Computed values

the surface reaction CH3C(C)CHC_ads → CH2C(C)CHC_ads + H_ads on single-crystal Ru(0001) was studied in optB88-vdW//rev-vdW-DF2 (remark: the same calculation in rev-vdW-DF2 missed its lab check), where its activation barrier from the adsorbed reactant equals 0.87 eV.